NaGe2N3 [Cmc2_1] by HSE06+D3 => volume 11.8 Å³ per atom
MoGe63 [P-43m] by DFT-r2SCAN => volume 22.9 Å³ per atom
Tl2SrTe2 [R-3m] by optB86b-vdW => volume 36.4 Å³ per atom
FeGaSi [I4mm] by DFT-r2SCAN => volume 12.3 Å³ per atom
CoOsAl2 [P4/mmm] by DFT-r2SCAN => volume 12.6 Å³ per atom
Au2O (gold(I) oxide) [Pn-3m], spin polarisation off by DFT-HSE06 => volume 17.7 Å³ per atom
Sr16SnV7O32 [C2/m] by HSEsol => volume 13.0 Å³ per atom
Pd5AgSi [P4/mmm] by r²SCAN+rVV10 => volume 15.2 Å³ per atom
Y2N [P-3m1], no spin by r²SCAN+D4 => volume 21.1 Å³ per atom
Sc3CuN [Imma] by DFT-r2SCAN => volume 16.3 Å³ per atom
Cu2AlSe3 [Cc] by DFT-r2SCAN => volume 21.2 Å³ per atom
Sr14Fe14O39 [P1] by r²SCAN+U => volume 12.2 Å³ per atom
Zn3Te2Se [Cc] by DFT-r2SCAN => volume 26.5 Å³ per atom
Ti4CoBi2 [I4/mcm] by DFT-r2SCAN => volume 19.4 Å³ per atom
Tl3Co(NO2)6 [Fm-3] by r²SCAN+rVV10 => volume 13.3 Å³ per atom
Ga4GeC4 [P63mc] by r²SCAN+rVV10 => volume 12.2 Å³ per atom